First-principles data

PBE predicts that ordered Mg0.5Zn0.5O (space group #156) (uniaxially strained by -2% along [0001]) has a strain energy Es of 1.909 meV atom⁻¹ and a stress along the uniaxial loading direction (positive for tension) of -2.185 GPa.